First-principles data

Crystal  Symmetry  System  Functional  Remark  Result  experiment
hexagonal Mn₅Si₃  P6₃/mcm  -  DFT-r2SCAN  -  unit-cell edge length a 6.678 Å; cell parameter along the c axis 4.529 Å; calculated density 6.816 g/cc; mean nearest-neighbour distance 2.286 Å; shortest Mn nearest-neighbour distance 2.264 Å; longest Mn–X distance (X = first-shell neighbor) 2.835 Å  a = 6.898, c = 4.802 Å (hexagonal D8_8), density 6.02 g/cm³ (hexagonal, theoretical density)
orthorhombic Li₂HgSnS₂Se₂  Fmm2  -  DFT-HSE06  -  computed E_g^dir 1.948 eV; Voigt–Reuss–Hill shear modulus 16.24 GPa; E_VRH 42.47 GPa; Poisson's ratio (Voigt–Reuss–Hill average) 0.307; longitudinal acoustic velocity (polycrystalline average) 3.520 km/s; polycrystalline shear wave velocity 1.857 km/s  -
orthorhombic MoMn₃  Cmcm  -  DFT-PBEsol  -  calculated density 9.067 g/cc; mean nearest-neighbour distance 2.447 Å; unit-cell edge length a 5.706 Å; b 8.200 Å; cell parameter along the c axis 4.082 Å; average nearest-neighbor distance at the 14-coordinate Mn site 2.656 Å  -
rhombohedral LiAuF₂  R3̄m  -  DFT-PBEsol  -  electron band mass 1.07 m₀  -
trigonal Li₁₄P₂N₆O₃  P3̄  (0001) in-plane biaxial strain of -2.4%  DFT-PBEsol  -  cell volume per atom 8.5 Å³ per atom  -
CsBrF2  R-3m  -  LDA (VWN)  -  computed E_g^dir 3.071 eV  -
tetragonal Zr₄Pd₅In  P4/mmm  +2% uniaxial deformation along [110]  DFT-r2SCAN  -  density of states N(E) averaged over approximately E_F ± 0.2 eV 0.875 states/eV per atom; E_strained − E_unstrained 1.407 meV per atom; tension-positive uniaxial stress 1.133 GPa  -
orthorhombic Nb₁₁Ru  Immm  -1.5% uniaxial deformation along [010]  DFT-PBEsol  -  cell volume per atom 16.9 Å³ per atom  -
YbFCl  P4/nmm  at 12 GPa  WC  -  cell volume per atom 15.0 Å³ per atom  -
trigonal Ga₅Al₃Te₃Se₅  P3m1  -  MS2  -  computed band gap 0.80 eV  -
orthorhombic BaCa₂Sn  Cmcm  (001) in-plane biaxial strain of -0.8%  HISS  -  E_strained − E_unstrained 0.734 meV per atom; mean in-plane normal stress in the tension-positive convention -0.367 GPa  -
Mo2FeB2  P4/mbm  +2.4% biaxial strain in the (110) plane  DFT-PBEsol  -  net spin moment 0.37 μ_B/atom  -
monoclinic W₄Te₇S  Pm  (001) in-plane biaxial strain of +0.75%  r2SCAN+D3(BJ)  -  density of states N(E) averaged over approximately E_F ± 0.4 eV 0.239 states/eV per atom; E_strained − E_unstrained 1.604 meV per atom; mean in-plane normal stress in the tension-positive convention 1.299 GPa  -
tetragonal Ta₂Pt₉Ni  P4/mmm  -  SevenNet-0 (machine-learned potential)  -  frequency of the lowest Γ-point optical mode (negative values denote imaginary frequencies) 38.54 cm⁻¹  -
ReSSe  P3m1  -  DFT (LDA)  doubtful: it relaxed to a cell whose proportions differ from the given one's by over 8%  cell volume per atom 17.5 Å³ per atom  -
monoclinic Ag₃Pd₅  Cm  -  MACE-MPA-0 (machine-learned potential)  -  E − E(Imm2 ordering) -3.780 meV per atom  -
orthorhombic Ti₄PdCu  Cmmm  -  PET-OMat-S (machine-learned potential)  -  formation enthalpy -0.27 eV atom⁻¹  -
orthorhombic MgCdHg₂Se₄  Pmm2  -  PET-OMAD-S (machine-learned potential)  -  formation enthalpy -0.54 eV atom⁻¹  -
orthorhombic Sc₄SiPS₂  Cmme  -  DFT-PBEsol  -  formation enthalpy -1.60 eV atom⁻¹  -
Mg2ZnCdSeTe3  Pm  -  DFT-r2SCAN  -  computed band gap 1.98 eV  -
tetragonal CdSiN₂  I4̄2d  biaxially strained by +2.4% in the (001) plane, cell otherwise fixed  DFT-PBEsol  -  electron band mass 0.28 m₀  -
orthorhombic Hf₄TiW  Amm2  -  r2SCAN+rVV10  doubtful: it includes the strain energy of another functional's geometry  formation enthalpy 0.11 eV atom⁻¹  -
hexagonal Mn₃Si (trimanganese silicide)  P6₃/mmc  -  DFT-PBEsol  not the ground state  density of states N(E) averaged over approximately E_F ± 0.2 eV 1.391 states/eV per atom; electron spin polarization in an energy window around E_F 44.25 %; max. atomic spin moment m_s 1.307 μ_B; magnetocrystalline anisotropy energy (positive for an easy axis) -0.134 meV per atom; volumetric magnetocrystalline anisotropy K_mc (positive for easy axis, negative for easy plane) -1.964 MJ/m³; m_L (most magnetic element) 0.014 μ_B  Mn3Si (DO3, Fm-3m): ordered moment 1.7 μB (for Mn, B site, neutron diffraction)
Li2Ta2SeTe3  P3m1  at 4 GPa  r2SCAN50  -  computed E_g^dir 3.283 eV  -
monoclinic Y₄AuAsSe₂  P2/m  +0.8% uniaxial deformation along [010]  DFT-r2SCAN  -  unit-cell edge length a 7.117 Å; b 4.089 Å; cell parameter along the c axis 7.211 Å; calculated density 6.571 g/cc; mean nearest-neighbour distance 2.898 Å; shortest Au nearest-neighbour distance 2.897 Å  -
orthorhombic MoGeO₄  Pmmm  -  DFT-PBEsol  -  net spin moment 0.10 μ_B/atom  -
In3Al3P2As4  P3m1  +0.75% biaxial strain in the (0001) plane  DFT-HSE06  -  cell volume per atom 24.9 Å³ per atom  -
monoclinic CsScH₂P₂O₈  P2₁/c  -  DFT-PBEsol  -  directional harmonic mean hole mass ⟨1/m_h*⟩⁻¹ 2.725 m₀  -
monoclinic Cs₃PSeS₂  Cc  -  PET-MAD-S 1.6 (machine-learned potential)  -  compression modulus 13 GPa  -
Pd5Ag2Te  I4mm  -  PET-OMat-S (machine-learned potential)  -  Voigt–Reuss–Hill shear modulus 16.72 GPa; E_VRH 47.87 GPa; C11 116.8 GPa; C12 115.6 GPa; C13 109.9 GPa; C33 162.4 GPa  -
cubic CsBi₂  Fd3̄m  cell parameters taken from RbBi₂  DFT (LDA)  doubtful: the k-mesh, or the interpolation on it, may be too coarse  density of states N(E) averaged over approximately E_F ± 0.2 eV 0.324 states/eV per atom  -
monoclinic Ir₂SbAsS₂  P2₁  -  DFT-r2SCAN  -  cell volume per atom 17.6 Å³ per atom  -